formula & symmetry & system & functional & mean outward shift of the defect site's first shell of neighbours [Å] & largest shift of a host atom [Å] \\
\hline
SnSi$_{5}$C$_{6}$ & P3m1 & neutral missing silicon atom (site 1 of 5), 36-atom simulation cell & PBE & 0.338 & 0.388 \\
Zr3GeO8 & I-42m & neutral O vacancy (3-fold site), 24-atom cell & PBE & -0.027 & 0.178 \\
Ba2ZnGe2O7 & P-421m & neutral Ba vacancy, 24-atom cell & r2SCAN & 0.216 & 0.419 \\
WMoTe4 & P-6m2 & neutral Mo vacancy, 24-atom cell & rev-vdW-DF2 & -0.069 & 0.086 \\
SnGe & P-3m1 & neutral Ge vacancy (next to 1 Ge and 3 Sn), 32-atom cell & r2SCAN & -0.228 & 0.575 \\
ilmenite-type NaNbO$_{3}$ & - & neutral missing niobium atom, 40-atom simulation cell & PBEsol & 0.376 & 0.582 \\
RuRhCoAl$_{3}$ & Amm2 & neutral missing rhodium atom, 24-atom simulation cell & PBEsol & -0.028 & 0.085 \\
HfTaC$_{2}$ & R$\bar{3}$m & neutral missing tantalum atom, 28-atom simulation cell & PBEsol & 0.093 & 0.101 \\
MgHgSeTe & R3m & neutral missing selenium atom, 28-atom simulation cell & PBEsol & -0.143 & 1.533 \\
Na$_{3}$AgIn$_{2}$ & Fd$\bar{3}$m & neutral missing silver atom, 24-atom simulation cell & PBEsol & -0.037 & 0.050 \\
MoReSn$_{2}$S$_{8}$ & P3m1 & neutral missing sulfur atom (site 7 of 8), 36-atom simulation cell & PBE+D3(BJ) & 0.020 & 0.325 \\
InAlPSb & Pmm2 & neutral antisite phosphorus on the aluminum sublattice, 32-atom simulation cell & PBE & 0.010 & 0.231 \\
SnSi5C4Ge2 & P3m1 & neutral Si-on-Ge antisite (3-fold site), 48-atom cell & PBE & -0.028 & 0.051 \\
Sn$_{2}$Si$_{7}$C & P1 & neutral missing tin atom (site 2 of 2), 30-atom simulation cell & PBEsol & -0.624 & 1.309 \\
CaCu5 & P6/mmm & neutral Ca vacancy, 36-atom cell & PBE & -0.046 & 0.209 \\
ordered Ga$_{0.4}$Al$_{0.6}$As & Cm & neutral missing aluminum atom (site 2 of 3), 30-atom simulation cell & r2SCAN & -0.181 & 0.183 \\
SnPb$_{2}$SiGe$_{4}$ & Amm2 & neutral antisite tin on the lead sublattice, 32-atom simulation cell & PBE & -0.061 & 0.069 \\
L11 PtAg & R$\bar{3}$m & neutral missing platinum atom, 32-atom simulation cell & PBEsol & -0.027 & 0.068 \\
ordered W$_{0.5}$Mo$_{0.5}$O$_{3}$ & P4mm & neutral antisite tungsten on the molybdenum sublattice, 32-atom simulation cell & PBEsol & 0.011 & 0.018 \\
Cr2Tl & I4/mmm & neutral Tl vacancy, 27-atom cell & PBEsol & -0.039 & 0.193 \\
K$_{3}$Ta$_{2}$NbO$_{9}$ & P4/mmm & neutral missing oxygen atom (site 2 of 4), 30-atom simulation cell & PBEsol & 0.161 & 0.166 \\
GeSi2N4 & Imma & neutral Ge-on-Si antisite (4-fold site), 28-atom cell & PBEsol & 0.068 & 0.070 \\
HfNb3O8 & R-3m & neutral Nb vacancy (site 2 of 2), 36-atom cell & PBEsol & 0.180 & 0.242 \\
diamond-cubic Ge & Fd-3m & neutral Ge vacancy, 32-atom cell & PBE & -0.210 & 0.210 \\
SnGeSb4Te8 & P1 & neutral Te vacancy (site 3 of 8), 28-atom cell & PBE & -0.018 & 0.592 \\
Al$_{6}$PAs$_{5}$ & Pm & neutral antisite arsenic on the aluminum sublattice (site 5 of 6), 24-atom simulation cell & r2SCAN & 0.122 & 0.146 \\
Li2NbBiO6 & R3 & neutral Li vacancy (3-fold site), 40-atom cell & PBE & 0.179 & 0.234 \\
6H-Ba$_{4}$Ta$_{2}$O$_{9}$ & P6$_{3}$/m & neutral missing barium atom (site 3 of 3), 30-atom simulation cell & PBEsol & -0.062 & 1.273 \\
MgCdZn$_{2}$S$_{4}$ & P3m1 & neutral missing cadmium atom, biaxial ε$_{∥}$ = +1.5% on (0001), 32 atoms/cell & PBEsol & -0.133 & 0.170 \\
ZrAs2 & Pnma & neutral Zr vacancy, 24-atom cell & r2SCAN & -0.005 & 0.197 \\
HfTi2N3 & P-3m1 & neutral Ti vacancy, 24-atom cell & PBEsol & 0.075 & 0.095 \\
Be$_{2}$Si$_{2}$As$_{3}$P & Pm & neutral antisite beryllium on the arsenic sublattice (site 1 of 3), 32-atom simulation cell & PBEsol & 0.016 & 0.151 \\